First-principles data

1. Gd$_2$Rh$_3$Al (R-3m): MACE-MPA-0 (machine-learned potential) energy of formation -0.89 eV per atom
2. CuGe4 (P3121): SevenNet-0 (machine-learned potential) energy of formation 0.15 eV per atom
3. BAl$_6$N$_6$Sb (R3m): r2SCAN energy of formation -1.14 eV per atom
4. Zr4C3P (R-3m): r2SCAN energy of formation -1.17 eV per atom
5. HfGeO$_4$ (C2/m): LDA (remark: doubtful: it includes the strain energy of another functional's geometry) energy of formation -2.81 eV per atom
6. IrCoGa2 (P4/mmm): MACE-MPA-0 (machine-learned potential) energy of formation -0.34 eV per atom
7. Sc2Pd3Au4 (C2/m): PET-MAD-S 1.6 (machine-learned potential) energy of formation -0.71 eV per atom
8. BaAg$_2$PbSSe$_3$ (Cm): r2SCAN-L energy of formation -0.73 eV per atom
9. AgIn$_3$Sb$_3$ (I4mm): PET-OMat-S (machine-learned potential) (remark: doubtful: it relaxed to a cell whose proportions differ from the given one's by over 8%) energy of formation 0.10 eV per atom
10. CuSiBiS (R3m): vdW-DF2 energy of formation -0.13 eV per atom
11. NaBiTi$_2$O$_6$ (C2/c): LAK (remark: doubtful: it includes the strain energy of another functional's geometry) energy of formation -2.66 eV per atom
12. CoCu$_2$AuIn$_2$ (P-4m2): HSE06 energy of formation 0.19 eV per atom
13. Ga$_6$NPAs$_4$ (Pm): r2SCAN energy of formation -0.38 eV per atom
14. Ni2AuIn (P4/mmm): RPA@r2SCAN energy of formation -0.13 eV per atom
15. TaCu (R-3m): RPA@r2SCAN (remark: doubtful: it includes the strain energy of another functional's geometry) energy of formation 0.30 eV per atom
16. PbCu$_2$O$_3$ (Pmmn): MS0 (remark: doubtful: it includes the strain energy of another functional's geometry) energy of formation -0.74 eV per atom
17. Ag$_3$BiO$_4$ (I-42m): PBEsol energy of formation -0.25 eV per atom
18. SbSe$_2$ (C2/m), started as C2: r2SCAN+rVV10 (remark: doubtful: it includes the strain energy of another functional's geometry) energy of formation -0.24 eV per atom
19. Pb2Ge4SeTe5 (C2/m): PBEsol energy of formation -0.19 eV per atom
20. Au$_8$InSn$_2$ (C2/m): mBEEF (remark: doubtful: it includes the strain energy of another functional's geometry) energy of formation -0.07 eV per atom
21. Rh7Zn (Fm-3m): PET-OMat-S (machine-learned potential) energy of formation -0.08 eV per atom
22. HfTiW$_2$C$_3$ (Cm): mBEEF energy of formation -0.52 eV per atom
23. VWIn (P3m1): LDA energy of formation 0.27 eV per atom
24. Rb$_2$AgBr$_7$ (I4/mmm): vdW-DF-C09 (remark: doubtful: it includes the strain energy of another functional's geometry) energy of formation -1.13 eV per atom
25. ZnSiSe (P3m1): RPA@r2SCAN energy of formation 0.09 eV per atom
26. MnFe3 (P2/m): r2SCAN (remark: doubtful: it includes the strain energy of another functional's geometry) energy of formation 0.20 eV per atom
27. cubic perovskite TlCdF$_3$: r2SCAN (remark: doubtful: two programs disagree under PBEsol) energy of formation -2.25 eV per atom
28. LaCoPtSi2 (P4/nmm): r2SCAN energy of formation -0.91 eV per atom
29. HfTi$_2$Cr$_2$N$_5$ (R3m), R3m order with 30% unlike pairs: PBEsol (remark: not the ground state) energy of formation -1.33 eV per atom
30. In$_6$PSb$_5$ (Pmmm): HSE06 (remark: doubtful: it includes the strain energy of another functional's geometry) energy of formation 0.16 eV per atom
31. Au$_2$CdZn (P4/mmm), started as P4/mmm: r2SCAN energy of formation -0.22 eV per atom
32. Ra$_2$SH$_2$ (I4/mmm): PET-MAD-S 1.6 (machine-learned potential) energy of formation -1.12 eV per atom